Simulation summary

Crystal & Space group & System & Functional & Average surface energy of the two slab faces [J/m^2] & Mean tensile surface stress τ (in-plane average) [N/m] \\
\hline
LaScSb & I4/mmm & (101)-oriented surface, La-terminated, with Sc beneath and, on the other side, Sb-terminated, with Sc beneath & r2SCAN+rVV10 & 1.20 & 1.4 \\
Co4Al3Si & P4/mmm & (001)-oriented surface, Al-terminated, with Co, Al and Co beneath and, on the other side, Co-terminated, with Si beneath & r2SCAN & 2.58 & 1.2 \\
Ba4Ir3O10 & Cmce & (021)-oriented surface, BaO-terminated, with Ir beneath and, on the other side, Ba-terminated, with O beneath & r2SCAN & 1.02 & 0.5 \\
YNi4As2 & P4_2/mnm & (100)-oriented surface, Ni-terminated, with Ni and As beneath and, on the other side, Y-terminated, with Ni beneath & r2SCAN & 1.78 & 0.7 \\
Cu3SiO4 & I-42m & (111)-oriented surface, O-terminated, with O beneath and, on the other side, O-terminated, with 2 Cu, 2 O, CuSi and O beneath & r2SCAN & 0.81 & 0.8 \\
Cu2Nb8O21 & C2/m & (110) surface, ending in O over O and Nb2O and, on the other side, ending in O over O and CuNb & r2SCAN & 0.81 & 1.1 \\
LiSCN & Pnma & (111)-oriented surface, terminated by S (out of LiS), with LiN, S, C, C and LiN beneath and, on the other side, S-terminated, with Li (out of LiS) and C beneath & r2SCAN & 0.12 & 0.2 \\
ThMoB4 & Cmmm & (001)-oriented surface, ThMo-terminated, with 4 B beneath and, on the other side, terminated by 4 B, with ThMo beneath & r2SCAN & 3.14 & 1.8 \\